1. the reaction CCC(C)CCHC(C)O* → CCC(C)CCHCO* + C* on Ru(10-11): optB88-vdW//rev-vdW-DF2 (remark: not checked against measurements) ΔEr (each adsorbed species calculated separately) -0.54 eV
2. amorphous phase of ZrO2, reaction Zr-O + NH3 → Zr-NH2 + H-O of one molecule with one Zr-O bond, arithmetic mean across 3 typical bonds: PBE0-D3(BJ) on r2SCAN+rVV10 geometries (remark: the same calculation in r2SCAN+rVV10 missed its lab check on reaction energies; a learned potential made the glass; the search is unsure in glasses with a metal; at some sites the attacked bond doesn't fully break; at some sites it includes a lasting rearrangement of the glass) reaction energy relative to the gas-phase molecule and the pristine glass (negative = exothermic) 1.60 eV
3. SiO_ads → O_ads + Si_ads on the (111) surface of molybdenum: optB88-vdW//rev-vdW-DF2 (remark: not checked against measurements) ΔEr (each adsorbed species calculated separately) -0.37 eV
4. loss of one H atom from adsorbed CH3N(CH2)CH3 to the Al/Rh-terminated RhAl(110) surface, leaving CH3N(CH)CH3* and H*: rev-vdW-DF2 (remark: not checked against measurements) ΔEr (each adsorbed species calculated separately) 0.15 eV
5. (0001) surface of β-Si3N4 covered by 6.0 NH2 and 6.0 NH per nm², reaction N-H* + SiHCl3 → N-SiHCl2* + HCl (first ligand exchange), lateral cell area of 1.50 nm²: ωB97M-V//r2SCAN+rVV10 (remark: not checked against measurements) reaction energy from separated reactants to separated products -0.23 eV, energy change from separated reactants to products still adsorbed on the surface -0.78 eV, desorption energy E_des (gaseous product) 0.56 eV
6. elementary step SiF3CH3* → CH3* + SiF3* on NiSi(111) with mixed Ni/Si termination: optB88-vdW//rev-vdW-DF2 (remark: not checked against measurements) ΔEr (each adsorbed species calculated separately) -0.94 eV
7. dissociation of cyclo[CH(SiH2)CHCHCHCH]* into cyclo[CH(SiH)CHCHCHCH]* and H* on the Si-terminated (011) surface of MnP-type RhSi (axes b < a < c): rev-vdW-DF2 (remark: not checked against measurements) ΔEr (each adsorbed species calculated separately) 0.13 eV
8. reaction Ti(Cp)* → Ti(cyclo[CCHCHCHCH])* + H* on Al-terminated γ-TiAl(110): RPBE//rev-vdW-DF2 (remark: this method puts whole depositions too far uphill) ΔEr (each adsorbed species calculated separately) 0.52 eV